First-principles data

## Nb2Se3 (space group No. 156)
HSE06 results
largest absolute integrated magnetization in any Nb atomic sphere: 0.20 Bohr magnetons

## Na2Fe(SO4)2·4H2O (space group P21/c)
HSE06 results
largest absolute integrated magnetization in any Fe atomic sphere: 3.51 Bohr magnetons

## Sr4Fe3WO12 (space group No. 123)
HSE06 results
largest absolute integrated magnetization in any Fe atomic sphere: 4.03 Bohr magnetons
largest absolute integrated magnetization in any O atomic sphere: 0.11 Bohr magnetons

## tetragonal spinel cadmium manganite
HSE06 results
largest absolute integrated magnetization in any Mn atomic sphere: 3.35 Bohr magnetons

## In2VBr4 (space group No. 55)
HSE06 results
largest absolute integrated magnetization in any V atomic sphere: 2.58 Bohr magnetons

## ZnGaF6 (space group R-3)
HSE06 results
largest absolute integrated magnetization in any Zn atomic sphere: 0.31 Bohr magnetons
largest absolute integrated magnetization in any F atomic sphere: 0.17 Bohr magnetons

## K4PdPtAs2 (space group No. 12)
HSE06 results
largest absolute integrated magnetization in any Pt atomic sphere: 0.23 Bohr magnetons
largest absolute integrated magnetization in any As atomic sphere: 0.12 Bohr magnetons

## Ba2W3O10 (space group No. 12)
HSE06 results
largest absolute integrated magnetization in any W atomic sphere: 0.35 Bohr magnetons

## CaEuFeNbO6 (space group No. 216)
HSE06 results
largest absolute integrated magnetization in any Eu atomic sphere: 6.83 Bohr magnetons
largest absolute integrated magnetization in any Fe atomic sphere: 4.03 Bohr magnetons
largest absolute integrated magnetization in any O atomic sphere: 0.10 Bohr magnetons

## Ca2(O2)F5 (space group No. 65)
HSE06 results
largest absolute integrated magnetization in any O atomic sphere: 0.30 Bohr magnetons

## Mn2(PO4)Cl (space group Pna21)
HSE06 results
largest absolute integrated magnetization in any Mn atomic sphere: 4.22 Bohr magnetons

## CuAsBrCl6 (space group No. 1)
HSE06 results
largest absolute integrated magnetization in any Cu atomic sphere: 0.64 Bohr magnetons